Computed values

According to rev-vdW-DF2, the (010) face of NbW2Mo (space group Imm2) (6.8 Å slab) (remark: doubtful: it includes the strain energy of another functional's geometry) has a surface energy of 3.32 J/m².
According to DFT (LDA), the (010) surface of AuCuSn8 (space group C222) (18.3 Å film) (remark: doubtful: it includes the strain energy of another functional's geometry) has a surface energy of 0.47 J/m².
At the DFT-PBE level, the (100) face of PbRuO4 (space group P-421m) (7.1 Å slab) shows a surface energy of 0.22 J/m².
According to DFT-PBE, the (010) face of arsenopyrite (FeAsS) (8.4 Å slab) (remark: doubtful: it includes the strain energy of another functional's geometry) has a surface energy of 1.16 J/m².